pristine Cu(111), intact adsorbed C2H4, coverage 1.14 per nm² by r2SCAN on r2SCAN+rVV10 geometries → work function (WF) of the surface with the adsorbed species 4.22 eV
hafnium silicate (I4_1/amd), boron-vacancy pair (BSi–VO), in its lowest form at each charge by hybrid DFT (HSE06) (remark: the supercell may bias an open shell's anisotropy; not checked against measurements) → (+2/+1) charge transition level above the VBM at -1.5% hydrostatic volume change 0.076 eV, (+2/+1) charge transition level above the VBM at +1.5% hydrostatic volume change 0.232 eV, CTL (+2/+1) referenced to the valence band edge, -2% in-plane biaxial strain on (001) 0.089 eV, defect level E(+2/+1) − E_v in the most stable orientation, uniaxially stressed along [100] to -1% strain 0.151 eV, defect level E(+2/+1) − E_v in the most stable orientation, uniaxially stressed along [100] to +1% strain 0.180 eV